First-principles data

At the B2GP-PLYP-D3(BJ)//ωB97X-D3(BJ) level, gas-phase dissociative attachment (e + CH₂FCF₃ → F + CH₂FCF₂⁻, anion made up of weakly associated fragments) (parent molecule: 1,1,1,2-tetrafluoroethane) (remark: not checked against measurements) shows a thermochemical onset at 0 K of 3.06 eV.

According to r²SCAN-D4//ωB97X-D3(BJ), the VOF₂⁺ + F + 2e⁻ channel in electron ionization of gaseous VOF₃ (remark: not checked against measurements) has a thermochemical onset at 0 K of 15.38 eV.

According to PBE0-D3(BJ)//ωB97X-D3(BJ), the gas-phase ion-pair formation e⁻ + ZnEt2(OH2) → ZnEt(OH2)⁺ + C2H5⁻ + e⁻ (remark: not checked against measurements) has a thermochemical onset at 0 K of 8.62 eV.

At the r²SCAN-D4//ωB97X-D3(BJ) level, the gas-phase dissociative ionization e⁻ + SiMe2(OH) → SiMe(OH)⁺ + CH3 + 2 e⁻ (remark: not checked against measurements) shows a thermochemical onset at 0 K of 10.24 eV.

According to B2GP-PLYP-D3(BJ)//ωB97X-D3(BJ), the gas-phase dissociative electron attachment e⁻ + Ru(EtCp)2 → Ru(EtCp)⁻ + EtCp (remark: not checked against measurements; a ground state's spin is unsure) has a thermochemical onset at 0 K of 5.82 eV.

At the ωB97M-V//ωB97X-D3(BJ) level, the gas-phase electron-impact dissociative ionization (CuI)2 + e⁻ → CuI⁺ + CuI + 2e⁻ (remark: not checked against measurements; includes a large, rough spin-orbit shift) shows a thermochemical onset at 0 K of 11.08 eV.

At the r²SCAN-D4//ωB97X-D3(BJ) level, the gas-phase dissociative electron attachment e⁻ + SMe → H2CS + H⁻ (parent molecule: methanethiyl radical) (remark: not checked against measurements) shows a thermochemical onset at 0 K of 1.66 eV.

At the r²SCAN-D4//ωB97X-D3(BJ) level, the gas-phase dissociative electron attachment e⁻ + nacnac → CH3NCCHC(CH3)NCH3⁻ + CH3 (parent molecule: the neutral radical of the N,N'-dimethyl-2,4-pentanediiminato ligand) (remark: not checked against measurements) shows a thermochemical onset at 0 K of 1.36 eV.

At the r²SCAN-D4//ωB97X-D3(BJ) level, the EI fragmentation Rh(CO)(NH₃) + e⁻ → [CO]⁺ + Rh(NH₃) + 2e⁻ (gas phase) (remark: not checked against measurements) shows a thermochemical onset at 0 K of 16.89 eV.

According to B2GP-PLYP-D3(BJ)//ωB97X-D3(BJ), the gas-phase electron-impact dissociative ionization TiH₃(SH) + e⁻ → H⁺ + TiH₂(SH) + 2e⁻ (remark: not checked against measurements) has a thermochemical onset at 0 K of 15.89 eV.

At the ωB97M-V//ωB97X-D3(BJ) level, the gas-phase ion-pair formation e⁻ + HfCl2(OMe)2 → HfCl2(OMe)⁺ + OCH3⁻ + e⁻ (remark: not checked against measurements) shows a thermochemical onset at 0 K of 10.88 eV.

At the B2GP-PLYP-D3(BJ)//ωB97X-D3(BJ) level, the gas-phase dissociative ionization e⁻ + GaBr3(NHMe2) → GaBr3 + HNMe2⁺ + 2 e⁻ (remark: not checked against measurements) shows a thermochemical onset at 0 K of 9.79 eV.

According to ωB97M-V//ωB97X-D3(BJ), the gas-phase dissociative ionization e⁻ + As(SiMe3)Cl2 → As(SiMe3)Cl + Cl⁺ + 2 e⁻ (remark: not checked against measurements) has a thermochemical onset at 0 K of 16.24 eV.

At the PBE0-D3(BJ)//ωB97X-D3(BJ) level, the gas-phase dissociative ionization e⁻ + SiMe3(CH2Ph) → SiMe2(CH2Ph) + CH3⁺ + 2 e⁻ (remark: not checked against measurements) shows a thermochemical onset at 0 K of 13.76 eV.

At the ωB97M-V//ωB97X-D3(BJ) level, H⁻ formation from gaseous HNiPr₂ by electron-induced ion-pair dissociation, leaving a rearranged NiPr₂⁺ fragment (parent molecule: diisopropylamine) (remark: not checked against measurements) shows a thermochemical onset at 0 K of 8.30 eV.

According to ωB97M-V//ωB97X-D3(BJ), the gas-phase ion-pair formation e⁻ + Al(allyl)3 → Al(allyl)2⁺ + allyl⁻ + e⁻ (remark: not checked against measurements) has a thermochemical onset at 0 K of 8.02 eV.

According to ωB97M-V//ωB97X-D3(BJ), the gas-phase dissociative electron attachment e⁻ + LaH(NHMe)2 → La(NHMe)2 + H⁻ (remark: not checked against measurements) has a thermochemical onset at 0 K of 2.25 eV.

According to B2GP-PLYP-D3(BJ)//ωB97X-D3(BJ), the gas-phase dissociative ionization e⁻ + MoO2Cl(OMe) → MoO2Cl + OCH3⁺ (rearranged) + 2 e⁻ (remark: not checked against measurements) has a thermochemical onset at 0 K of 11.53 eV.

According to PBE0-D3(BJ)//ωB97X-D3(BJ), the gas-phase dissociative ionization e⁻ + Si(allyl)Cl3 → Si(allyl)Cl2⁺ + Cl + 2 e⁻ (remark: not checked against measurements) has a thermochemical onset at 0 K of 11.68 eV.

At the CCSD(T)//ωB97X-D3(BJ) level, the gas-phase dissociative ionization e⁻ + SbH(NHMe)2 → SbH(NHMe) + NHMe⁺ (rearranged) + 2 e⁻ (remark: not checked against measurements) shows a thermochemical onset at 0 K of 8.47 eV.

At the PBE0-D3(BJ)//ωB97X-D3(BJ) level, the gas-phase ion-pair formation e⁻ + SeMe(SH) → Se(SH)⁻ + CH3⁺ + e⁻ (remark: not checked against measurements) shows a thermochemical onset at 0 K of 10.47 eV.

According to ωB97M-V//ωB97X-D3(BJ), the gas-phase EI fragmentation Ir(OH) + e⁻ → [OH]⁺ + Ir + 2e⁻ (remark: not checked against measurements) has a thermochemical onset at 0 K of 16.34 eV.

At the ωB97M-V//ωB97X-D3(BJ) level, gas-phase GeCl⁺ production via e⁻ + GeCl(OH) → GeCl⁺ + OH + 2e⁻ (remark: not checked against measurements) shows a thermochemical onset at 0 K of 11.75 eV.

According to B2GP-PLYP-D3(BJ)//ωB97X-D3(BJ), the gas-phase dissociative ionization e⁻ + MoOCl(OiPr) → MoCl(OiPr) + O⁺ + 2 e⁻ (remark: not checked against measurements) has a thermochemical onset at 0 K of 20.61 eV.

At the B2GP-PLYP-D3(BJ)//ωB97X-D3(BJ) level, the gas-phase electron-impact dissociative ionization GaClBr + e⁻ → Br⁺ + GaCl + 2e⁻ (remark: not checked against measurements) shows a thermochemical onset at 0 K of 13.18 eV.

According to CCSD(T)//ωB97X-D3(BJ), the gas-phase dissociative ionization e⁻ + Si(nPr)Cl3 → Si(nPr)Cl2⁺ + Cl + 2 e⁻ (remark: not checked against measurements) has a thermochemical onset at 0 K of 11.83 eV.

At the B2GP-PLYP-D3(BJ)//ωB97X-D3(BJ) level, the gas-phase dissociative ionization e⁻ + GeMe3Et → GeMe2Et⁺ + CH3 + 2 e⁻ (remark: not checked against measurements) shows a thermochemical onset at 0 K of 9.56 eV.

At the r²SCAN-D4//ωB97X-D3(BJ) level, the CF₂⁻ + Br dissociation channel of electron attachment to an isolated CF₂Br molecule (remark: not checked against measurements) shows a thermochemical onset at 0 K of 1.40 eV.

At the PBE0-D3(BJ)//ωB97X-D3(BJ) level, the gas-phase dissociative electron attachment e⁻ + ZnEt(NEt2) → Zn(NEt2)⁻ + C2H5 (remark: not checked against measurements) shows a thermochemical onset at 0 K of 1.64 eV.

According to ωB97M-V//ωB97X-D3(BJ), the AsO₂⁻ + Cl dissociation channel of electron attachment to an isolated AsO₂Cl molecule (remark: not checked against measurements) has a thermochemical onset at 0 K of -0.97 eV.

At the ωB97M-V//ωB97X-D3(BJ) level, the electron-induced heterolytic cleavage WHCl₅ → WCl₅⁺ + H⁻ in the gas phase (remark: not checked against measurements) shows a thermochemical onset at 0 K of 9.29 eV.

According to CCSD(T)//ωB97X-D3(BJ), the gas-phase dissociative ionization e⁻ + iPrCpH → C5H5 (SMILES [C]1=CC=CC1) + iPr⁺ + 2 e⁻ (parent molecule: 1-isopropylcyclopentadiene) has a thermochemical onset at 0 K of 11.89 eV.